Computed values

ScAl2InO6 [R3] was studied in DFT (LDA) (remark: doubtful: it includes the strain energy of another functional's geometry), where its energy of mixing ΔE_mix (reference states: ScAl3O6 and ScIn3O6, both in space group R3) equals 43.05 meV atom⁻¹.